Q: What does r2SCAN meta-GGA give for a Zn atom (bonded to 5 O; 3.57 Å from the defect) at an O vacancy (charge +2; the missing O was bonded to 2 In and 2 Zn; nearest metals Zn at 1.8 Å, In at 2.3 Å, In at 2.3 Å, Zn at 2.8 Å and Ga at 3.3 Å) in amorphous In-Ga-Zn-O (In:Ga:Zn = 1:1:2) (remark: such values missed their lab check; a learned potential made the glass)?
A: The quadrupole coupling C_Q of ⁶⁷Zn is 24.1 MHz and the field-gradient asymmetry η is 0.78.

Task: estimate the LAK on r2SCAN geometries result for a Zn atom (neighbours O at 1.91, 2.03 and 2.05 Å; H at 1.67 Å; nearest metal Zn at 2.84 Å; 1.67 Å from the defect) at interstitial H (charge -1; as H on metal; nearest metals Zn at 1.7 Å, In at 2.1 Å, In at 3.0 Å, Zn at 3.3 Å and In at 3.9 Å) in amorphous In-Zn-O with In:Zn = 2:1 (remark: such values missed their lab check; a learned potential made the glass; usually not the lowest form at this charge).
Answer: quadrupole coupling C_Q of ⁶⁷Zn -19.6 MHz and field-gradient asymmetry η 0.79

Task: estimate the LAK on r2SCAN geometries result for a Zn atom (bonded to 5 O; 2.41 Å from the defect) at interstitial H (charge +1; as a hydroxyl; nearest metals Zn at 2.4 Å, Zn at 2.4 Å, Zn at 2.4 Å, Zn at 2.6 Å and In at 2.7 Å) in amorphous In-Ga-Zn oxide (In:Ga:Zn = 1:1:4) (remark: such values missed their lab check; a learned potential made the glass; includes a lasting rearrangement of the glass).
Answer: quadrupole coupling C_Q of ⁶⁷Zn 14.5 MHz

Task: estimate the r2SCAN meta-GGA result for a Zn atom (bonded to 5 O; 3.12 Å from the defect) at interstitial H (charge -1; as a hydroxyl; nearest metals Ga at 2.4 Å, Zn at 2.7 Å, Ga at 2.7 Å, Ga at 3.0 Å and Zn at 3.1 Å) in amorphous Ga-Zn-O with Ga:Zn = 2:1 (remark: such values missed their lab check; a learned potential made the glass; metals trap two of the electrons).
Answer: quadrupole coupling C_Q of ⁶⁷Zn 15.1 MHz and field-gradient asymmetry η 0.12

Q: What does LAK on r2SCAN geometries give for a Zn atom (bonded to 4 O; to 5 O without the defect; 3.65 Å from the defect) at an O vacancy (charge +2; the missing O was bonded to 1 In, 1 Ga and 1 Zn; nearest metals Zn at 2.7 Å, Zn at 2.7 Å, Ga at 2.8 Å, In at 3.1 Å and Ga at 3.6 Å) in amorphous In-Ga-Zn-O (In:Ga:Zn = 2:1:2) (remark: such values missed their lab check; a learned potential made the glass; includes a lasting rearrangement of the glass; the sign means little, as η is near 1)?
A: The quadrupole coupling C_Q of ⁶⁷Zn is 17.5 MHz.

Q: What does LAK on r2SCAN geometries give for a Zn atom (bonded to 4 O; 2.91 Å from the defect) at an O vacancy holding one H (charge +1; as H on metal; the missing O was bonded to 2 In and 2 Zn; nearest metals Zn at 1.9 Å, In at 2.3 Å, Zn at 2.6 Å, In at 2.7 Å and Zn at 3.1 Å) in amorphous In-Zn-O with In:Zn = 1:2 (remark: such values missed their lab check; a learned potential made the glass; the sign means little, as η is near 1)?
A: The quadrupole coupling C_Q of ⁶⁷Zn is -16.3 MHz.

Q: What does r2SCAN meta-GGA give for a Zn atom (bonded to 4 O; 3.38 Å from the defect) at an O vacancy (charge +2; the missing O was bonded to 2 In and 1 Ga; nearest metals Ga at 1.7 Å, In at 2.1 Å, In at 2.3 Å, In at 3.2 Å and Ga at 3.3 Å) in amorphous In-Ga-Zn oxide (In:Ga:Zn = 3:1:1) (remark: such values missed their lab check; a learned potential made the glass)?
A: The quadrupole coupling C_Q of ⁶⁷Zn is 22.3 MHz and the field-gradient asymmetry η is 0.56.

Q: What does r2SCAN meta-GGA give for a Zn atom (bonded to 4 O at 1.87 to 2.08 Å) in amorphous Ga-Zn oxide (Ga:Zn = 1:5) (defect-free, quenched sample 4) (remark: such values missed their lab check; a learned potential made the glass)?
A: The quadrupole coupling C_Q of ⁶⁷Zn is -27.6 MHz and the field-gradient asymmetry η is 0.50.

Q: What does LAK on r2SCAN geometries give for a Zn atom (bonded to 5 O; 3.99 Å from the defect) at an O vacancy (charge 0; the missing O was bonded to 3 Ga and 1 Zn; nearest metals Ga at 1.4 Å, Ga at 1.8 Å, Ga at 2.4 Å, Zn at 2.5 Å and Ga at 3.7 Å) in amorphous In-Ga-Zn-O (In:Ga:Zn = 1:4:1) (remark: such values missed their lab check; a learned potential made the glass)?
A: The quadrupole coupling C_Q of ⁶⁷Zn is 16.5 MHz.

Task: estimate the HSE06 on r2SCAN geometries result for a Zn atom (bonded to 4 O; 3.37 Å from the defect) at an O vacancy with one H 2.7 Å away (charge -1; as H on metal; the missing O was bonded to 4 Zn; the metals nearest to the vacant site are Zn at 1.6 Å, Zn at 1.7 Å, Zn at 1.7 Å, Zn at 2.8 Å and Zn at 3.1 Å) in amorphous In-Zn oxide (In:Zn = 1:5) (remark: such values missed their lab check; a learned potential made the glass; metals trap two of the electrons, and in HSE06 such forms are almost never as stable as charge +1).
Answer: quadrupole coupling C_Q of ⁶⁷Zn -18.4 MHz

Task: estimate the HSE06 on r2SCAN geometries result for a Zn atom (bonded to 4 O at 1.95 to 2.12 Å) in amorphous Ga-Zn-O with Ga:Zn = 1:2 (melt-quench model no. 5, without defects) (remark: such values missed their lab check; a learned potential made the glass).
Answer: quadrupole coupling C_Q of ⁶⁷Zn 24.6 MHz

Q: What does r2SCAN meta-GGA give for a Zn atom (bonded to 4 O; 3.46 Å from the defect) at interstitial H (charge -1; as H on metal; nearest metals Zn at 1.6 Å, Zn at 1.7 Å, Zn at 2.7 Å, In at 2.9 Å and Zn at 3.2 Å) in amorphous In-Zn-O with In:Zn = 1:3 (remark: such values missed their lab check; a learned potential made the glass; usually not the lowest form at this charge; includes a lasting rearrangement of the glass)?
A: The quadrupole coupling C_Q of ⁶⁷Zn is 16.4 MHz and the field-gradient asymmetry η is 0.80.

Task: estimate the HSE06 on r2SCAN geometries result for a Zn atom (neighbours O at 1.98, 1.98 and 1.99 Å; H at 1.67 Å; nearest metal Zn at 3.15 Å; 1.67 Å from the defect) at an O vacancy with one H 2.4 Å away (charge -1; as H on metal; the missing O was bonded to 1 In, 1 Ga and 2 Zn; the metals nearest to the vacant site are In at 1.7 Å, In at 1.9 Å, Ga at 2.5 Å, In at 2.5 Å and In at 3.4 Å) in amorphous In-Ga-Zn-O (In:Ga:Zn = 3:2:1) (remark: such values missed their lab check; a learned potential made the glass; it may ionize in a larger cell; metals trap two of the electrons, and in HSE06 such forms are almost never as stable as charge +1).
Answer: quadrupole coupling C_Q of ⁶⁷Zn -13.4 MHz and field-gradient asymmetry η 0.22

Task: estimate the LAK on r2SCAN geometries result for a Zn atom (bonded to 4 O; 3.16 Å from the defect) at an O vacancy with one H 3.6 Å away (charge -1; as H on metal; the missing O was bonded to 1 In and 3 Zn; the metals nearest to the vacant site are In at 2.0 Å, Zn at 2.1 Å, In at 2.4 Å, In at 2.6 Å and Zn at 3.1 Å) in amorphous In-Zn oxide (In:Zn = 1:1) (remark: such values missed their lab check; a learned potential made the glass; it may ionize in a larger cell; metals trap two of the electrons, and in HSE06 such forms are almost never as stable as charge +1).
Answer: quadrupole coupling C_Q of ⁶⁷Zn 17.7 MHz

Task: estimate the HSE06 on r2SCAN geometries result for a Zn atom (bonded to 3 O; to 4 O without the defect; 3.61 Å from the defect) at interstitial H (charge -1; as a hydroxyl; nearest metals Zn at 2.6 Å, In at 2.7 Å, Ga at 3.4 Å, Ga at 3.5 Å and Zn at 3.6 Å) in reduced-density amorphous InGaZnO₄ (ρ = 5.24 g cm⁻³) (remark: such values missed their lab check; a learned potential made the glass; metals trap two of the electrons, and in HSE06 such forms are almost never as stable as charge +1; includes a lasting rearrangement of the glass).
Answer: quadrupole coupling C_Q of ⁶⁷Zn 53.4 MHz

Q: What does HSE06 on r2SCAN geometries give for a Zn atom (bonded to 4 O at 1.94 to 2.02 Å) (the lower in coupling of 2 such) in amorphous Ga-Zn-O with Ga:Zn = 1:1 (melt-quench model no. 5, without defects) (remark: such values missed their lab check; a learned potential made the glass)?
A: The quadrupole coupling C_Q of ⁶⁷Zn is 16.5 MHz.